{"formula": "Mn occupying the Ru sublattice at the Σ9 (221)[1-10] symmetric tilt boundary of CsCl-structured RuAl", "case": "3.75 solute atoms per nm²", "xc": "PBEsol", "Mn solute magnetic moment [μ_B]": 3.07}